1. conversion of adsorbed MoF2 and adsorbed hydrogen into adsorbed MoF and adsorbed HF on Mo(111): RPBE//rev-vdW-DF2 Ea relative to separately adsorbed reactants 1.71 eV
2. single gas-phase pair of neutral C and Mo atoms, lowest-lying electronic state obtained: scalar-relativistic r²SCAN HOMO eigenvalue at an interatomic distance of 0.9 Å -3.16 eV, HOMO eigenvalue at an interatomic distance of 1 Å -3.57 eV, HOMO eigenvalue at an interatomic distance of 1.1 Å -3.43 eV, HOMO eigenvalue at an interatomic distance of 1.2 Å -3.48 eV, HOMO eigenvalue at an interatomic distance of 1.3 Å -3.64 eV, HOMO eigenvalue at an interatomic distance of 1.4 Å -3.85 eV
3. a Ge dangling bond (backed by three O) near the interface of GeO2 on Ge(111), 5.9 Å into the amorphous GeO2 from interface 2, total charge 0, reaction: Ge• + H2 → Ge-H + H: r²SCAN+rVV10 (remark: one path at one site in one model; not checked against measurements) EIS − E(DB⁰) − E(H2, gas) -0.11 eV, TS energy referenced to the separated reactants, neutral dangling bond and gas-phase H2 0.94 eV, EFS − E(DB⁰) − E(H2, gas) 0.87 eV, reaction energy for infinitely separated reactants and products 1.02 eV
4. Li2PdGa (F-43m, #216), at the r2SCAN equilibrium geometry: r²SCAN + spin-orbit coupling average carrier speed at the Fermi level 9.69 ×10⁵ m/s